First-principles data

According to PET-OMat-S (machine-learned potential), Ca2FeVO6 (P4/mmm) has a bulk elastic modulus of 141 GPa.